With harmonic transition-state theory on RPBE//rev-vdW-DF2, we obtain for the reaction Ir(cyclo[CCHCHCHCH])(CO)2* → Ir(CO)2* + cyclo[CCHCHCHCH]* on Ir(100) (remark: an adsorbate's ring lies on the surface, and has nearly left its metal) a log10 of the forward rate constant in s⁻¹ (200 °C) of 5.6, a log10 of the forward rate constant in s⁻¹ (300 °C) of 6.9 and a log10 of the forward rate constant in s⁻¹ (400 °C) of 7.8.
With PBEsol ΔSCF on r²SCAN+rVV10 geometries, we obtain for an Al atom (bonded to 3 C, and to 3 W of the surface) of intact adsorbed AlEt3 on bare W(110) (coverage 0.88 per nm²) (remark: its lab check passed, but had no case like this; its calibration, in a metal, may not carry over; at best metastable, as a reacted form is lower) a core-level Al 2p3/2 binding energy (from the Fermi level, calibrated to one measured line) of 72.36 eV.
Calculations on tetragonal titanium aluminide (TiAl) (space group #123) (L1_0 phase compressed along [100] with lateral and shear stresses relaxed) with RPBE (remark: not checked against measurements) yield an ideal compressive strength (first peak of the true stress) of 9.74 GPa and an engineering compressive strain at the peak stress of 14 %.
Calculations on polar orthorhombic (Pca21) ZrO2 with La on 9.38% of the cation sites and V on 9.38% of the cation sites (zero pressure, one Zr26La3V3O64 SQS) with DFT (PBEsol) (remark: not checked against measurements; the polar phase is strongly distorted; uncertain, as one strain is very soft) yield a Hill bulk modulus of 137 GPa and a Hill shear modulus of 60 GPa.
Calculations on the band of the antisymmetric Ti-N stretch of N bonded to Hf and five Ti (one mode per cell) at the reacting site after the step HfCl4 → HfCl3* + Cl* on bare (100) surface of TiN (cell area 1.2 nm²) with r²SCAN+rVV10 (remark: the product may have lower forms) yield a mean length of the stretching bonds of 2.222 Å and a Cartesian force constant between the bond's two atoms (along the bond) of 2.2 eV/Å².
Calculations on one H2O molecule in a-Si2N2O (at one cell's bottleneck, in a ring of 6 Si, 4 N and 2 O atoms, centred 1.89 Å from the nearest atom of the undisturbed glass, closest contact H to O 1.29 Å, at the transition state) with r²SCAN+rVV10 (remark: a learned potential made the glass; for the intact gas, which may also react with the glass) yield a harmonic wavenumber of the guest with the glass held still (highest mode) of 2960 cm-1, a harmonic wavenumber of the guest with the glass held still (2nd highest mode) of 2390 cm-1, a harmonic wavenumber of the guest with the glass held still (3rd highest mode) of 1790 cm-1, a harmonic wavenumber of the guest with the glass held still (4th highest mode) of 1210 cm-1, a harmonic wavenumber of the guest with the glass held still (5th highest mode) of 930 cm-1 and a harmonic wavenumber of the guest with the glass held still (6th highest mode) of 760 cm-1.
Calculations on gaseous InCl(OtBu) (name: (tert-butoxo)chloroindium) with binary-encounter-Bethe (BEB) theory on G0W0 levels//ωB97X-D3(BJ) (remark: this method missed its lab check) yield a peak total electron-impact ionization cross section of 21.2 Å².
With DD-RSH-CAM, we obtain for the Ni interstitial in normal spinel magnesium aluminate a distance from the Ni atom to its nearest neighbour, O (charge +4) of 1.90 Å, a distance from the Ni atom to its nearest neighbour, O (charge +3) of 1.86 Å, a distance from the Ni atom to its nearest neighbour, O (charge +2) of 1.92 Å, a distance from the Ni atom to its nearest neighbour, O (charge +1) of 1.86 Å, a distance from the Ni atom to its nearest neighbour, O (charge 0) of 1.84 Å and a distance from the Ni atom to its nearest neighbour, O (charge -1) of 2.07 Å.
Calculations on the band of the antisymmetric Si-C stretch of CH3 bonded to Si (mixed with the antisymmetric Si-N stretch of N bonded to three Si; the higher in wavenumber of 2 such; one mode per cell) at the reacting site after the step N-H* + SiMe3(NMe2) → N-SiMe3* + HNMe2 on amorphous Si3N4 with 4.3 NH2 and 4.3 NH per nm² (1.2 nm² cell) with rev-vdW-DF2 (remark: one small patch, and a learned potential made the glass; the product may have lower forms) yield a mean length of the stretching bonds of 1.884 Å.
Calculations on the reaction tmm* → CH2C(CH)CH2* + H* on Al/Ru-terminated RuAl(110) (tmm: trimethylenemethane) with RPBE//rev-vdW-DF2 yield an activation barrier from the adsorbed reactant of 0.62 eV.
With HSE06 ΔSCF on r²SCAN geometries, we obtain for Ge on Zr's site next to Hf on Zr's site in monoclinic ZrO2 (space group P21/c) (charge 0, atom: O with 1 Ge at 1.86 Å, 1 Zr at 2.08 Å and 1 Hf at 2.17 Å, 1.9 Å from the defect) (remark: such values missed their lab check) a core-level O 1s binding-energy shift (relative to the same site in the perfect crystal) of 0.31 eV and a core-level O 1s binding-energy shift (relative to the mean over O's sites in the perfect crystal) of 0.06 eV.
With DFT (PBEsol), we obtain for Rh_3 on H-terminated Ge(100)-(2×1), one H per dimer atom (most stable isomer identified, with any surface reaction) (remark: the same calculation in r2SCAN+rVV10 missed its lab check; an atom lies within the surface; includes the cost of raising sunken adatoms to the surface; it reacts with the surface, and a lower structure may well be missing) a binding energy per atom against isolated adatoms (positive if bound) of 0.84 eV.
With r2SCAN meta-GGA, we obtain for the antipolar Pbca phase of Hf0.75Zr0.25O2 with Y substituted on 12.5% of the cation sites and 3.12% of the O sites vacant for charge compensation (zero pressure, one Hf21Zr7Y4O62 SQS) (remark: not checked against measurements) an energy relative to the polar Pca21 phase of -1.4 meV per formula unit.
With HSE06 hybrid DFT, we obtain for the W interstitial in baddeleyite-type hafnium oxide (spin magnetic moments of 0 and 1 μB in charge states +4 and +3, respectively) (remark: the spin is unsure; a lower electronic state was found; an unsure charge correction; such energies were too low in their lab check) a vertical emission energy if radiative (electron capture at charge +4) of 2.37 eV and a vertical photoionization energy (electron release from charge +3) of 4.33 eV.
Calculations on the reaction of SiCl(CH3)3 with CH3SH to form Si(CH3)3(SCH3) and HCl in the gas phase with PBE0-D3(BJ)//ωB97X-D3(BJ) yield a reaction enthalpy at 298 K of 46.1 kJ/mol.
Calculations on a threefold-coordinated Ge with two Si and one Ge neighbours and an unpaired dangling bond, near SiO2 on relaxed Si0.5Ge0.5(001) (0.9 Å into the Si0.5Ge0.5 from interface 1, total charge 0, reaction: Ge-H → bare Ge + H in a nearby bond) with r²SCAN + harmonic transition-state theory (remark: one path at one site in one model; the products have a lower arrangement; only H's modes are counted, with one too many at the saddle; no tunnelling; the same calculation in HSE06 missed its lab check) yield a kinetic isotope effect on the reverse rate, hydrogen over deuterium (at 125 °C) of 1.2 and a kinetic isotope effect on the reverse rate, hydrogen over deuterium (at 400 °C) of 1.1.